Relaxed structures from a DFT study of the reaction SiH2Cl2* → SiH2Cl* + Cl* on Si-terminated IrSi(011) (axes b < a < c) precovered with 8.9 Cl per nm²

They can include metastable forms and reference structures, such as a clean host or a free molecule. Learned potentials proposed many of the starting structures, and made any amorphous part.

A slab (Cl14Ir48Si48), relaxed in rev-vdW-DF2 with the first 48 atoms held:
110
Lattice="13.176 0 0 -5.5698 11.9409 0 0 0 25" pbc="T T F"
Si 6.923 2.416 6
Si -0.296 2.818 6
Si 2.237 5.401 6
Si 8.194 5.803 6
Si -2.449 8.386 6
Si 3.507 8.788 6
Si 6.04 11.371 6
Si -1.179 11.774 6
Ir 0.398 0.6 6.788
Ir 4.62 2.107 6.788
Ir 8.888 3.585 6.788
Ir -0.066 5.092 6.788
Ir 4.201 6.571 6.788
Ir 8.423 8.078 6.788
Ir -0.485 9.556 6.788
Ir 3.737 11.063 6.788
Ir 6.696 0.194 7.05
Ir 10.963 1.672 7.05
Ir 2.009 3.179 7.05
Ir 6.277 4.657 7.05
Ir -2.677 6.164 7.05
Ir 1.59 7.643 7.05
Ir 5.812 9.15 7.05
Ir -3.096 10.628 7.05
Si 2.703 0.961 7.837
Si 8.66 1.364 7.837
Si 11.193 3.947 7.837
Si 3.973 4.349 7.837
Si 6.506 6.932 7.837
Si -0.713 7.334 7.837
Si 1.82 9.917 7.837
Si 7.777 10.319 7.837
Si 12.434 0.724 8.916
Si 5.215 1.126 8.916
Si 7.747 3.709 8.916
Si 0.528 4.111 8.916
Si 3.061 6.694 8.916
Si 9.018 7.096 8.916
Si -1.625 9.68 8.916
Si 4.331 10.082 8.916
Ir 10.131 0.415 9.704
Ir 1.222 1.894 9.704
Ir 5.444 3.401 9.704
Ir 9.712 4.879 9.704
Ir 0.758 6.386 9.704
Ir 5.025 7.864 9.704
Ir -3.929 9.371 9.704
Ir 0.339 10.849 9.704
Ir 7.525 1.497 9.949
Ir -1.376 2.983 9.896
Ir 3.325 0.015 9.974
Ir 2.848 4.495 9.952
Ir 7.117 5.978 9.962
Ir -1.839 7.471 9.952
Ir 2.422 8.947 9.953
Ir 6.657 10.458 9.959
Si 3.515 2.302 10.804
Si 9.491 2.673 10.778
Si -1.163 5.257 10.796
Si 4.838 5.648 10.802
Si 7.32 8.26 10.807
Si 0.145 8.63 10.806
Si 2.627 11.232 10.792
Si -4.516 11.609 10.78
Si 6.144 2.571 11.834
Si 8.683 5.155 11.834
Si 1.464 5.577 11.83
Si 3.99 8.158 11.834
Si -3.209 8.538 11.825
Si -0.673 11.144 11.838
Si 5.321 11.531 11.836
Si 0.181 2.177 11.863
Ir 11.058 1.906 12.518
Ir 2.132 3.378 12.618
Ir 6.394 4.826 12.624
Ir -2.547 6.353 12.614
Ir 1.724 7.83 12.64
Ir 5.94 9.335 12.649
Ir -2.966 10.8 12.629
Ir 6.823 0.401 12.677
Ir 7.58 11.89 12.799
Ir 4.199 1.462 12.894
Ir -0.464 4.461 12.901
Ir 3.816 5.932 12.897
Ir 8.028 7.417 12.884
Ir -0.857 8.928 12.914
Ir 3.329 10.422 12.899
Ir 8.527 2.992 12.975
Si 9.174 0.754 13.406
Si 1.937 1.031 13.699
Si 4.335 3.727 13.737
Si -0.336 6.723 13.746
Si 5.799 7.015 13.735
Si 8.171 9.688 13.69
Si 10.554 3.962 13.79
Si 1.118 9.999 13.761
Cl 5.597 0.736 14.79
Cl 0.929 3.715 14.758
Cl 7.226 3.893 14.78
Cl 9.421 6.625 14.761
Cl 2.547 6.881 14.767
Cl 4.763 9.746 14.792
Cl -2.155 9.858 14.763
Cl 7.989 9.79 15.748
Cl 1.957 0.916 15.766
Cl 4.207 3.743 15.804
Cl -0.475 6.74 15.812
Cl 5.876 6.908 15.8
Cl 1.238 9.921 15.83
Cl 10.63 3.766 15.852
